First-principles data

fluorinated bixbyite Y2O3(111), with 3.1 bridging F per nm², after adsorbing 2.1 HF per nm², 1.94 nm² cell by r2SCAN+rVV10 => mean Bader charge before modification of surface Y bonded to 1 F of the added atoms 2.22 e, average Bader charge on surface Y atoms with 1 added F, after surface modification 2.25 e, pre-modification mean length of intact back-bonds to F and O at surface Y sites that receive 1 added F 2.276 Å, mean back-bond length after the modification step for surface yttrium bearing 1 added F (intact bonds to fluorine and oxygen only) 2.314 Å
(100) surface of β-ZrF4 with one ZrF4 unit added, ligand transfer F* + BCl3 → Cl* + BFCl2, which hands Cl to the added Zr atom (originally bonded to 6 F), 1.54 nm² cell by rev-vdW-DF2//r2SCAN+rVV10 (remark: not checked against measurements) => energy of the deepest well located, relative to the separated reactants -0.65 eV, reaction energy from the strongest-bound state located to the separated products 0.39 eV
elementary step SiH3Cl* → SiH2Cl* + H* on NbSi2(10-12) (Si termination) with CH3 pre-adsorbed at 7.8 per nm², 1.53 nm² cell by r2SCAN+rVV10//rev-vdW-DF2 (remark: the same calculation in rev-vdW-DF2 missed its lab check on clean surfaces' barriers; the surface itself rearranges; the layer rearranges into a higher form than its reference, and a lower one may exist; may include a further rebuilding of the surface; any barrier to entering the layer is left out) => transition-state energy referenced to the vapor-phase reactant -0.38 eV
zircon-type ZrSiO4, S–vacancy pair moving on the O sublattice, path: the lowest for long-range travel, charge +2 by HSE06 (remark: not checked against measurements) => migration energy 2.54 eV, activation volume for migration (positive when the barrier increases with pressure) 5.2 Å^3, biaxial strain sensitivity of the activation energy for migration, (001) plane, tension positive -27 meV/%, min. dE_m/dε over orientations (uniaxial stress ∥ [100], tensile ε > 0) -149 meV/%, maximum strain derivative of the migration barrier over orientations, uniaxial stress along [100] (tensile strain positive) 123 meV/%